Simulation summary

Crystal; Symmetry; Functional; Band centre from the Fermi level (filled shells, Te 5p) [eV]; Electrons per atom (filled shells, Se 4p); Band centre from the Fermi level (filled shells, Se 4p) [eV]
AlCu2TeSe2; Cmc2_1, #36; r2SCAN; -2.89; 4.8; -3.32